First-principles data

According to DFT-LDA, zinc-blende gallium phosphide has a computed energy band gap of 1.5 eV. In experiments on it, the band gap is 2.24 eV (p-type).
At the GGA-PBE level, La4N2Se3 in #58 shows a computed energy band gap of 1.1 eV.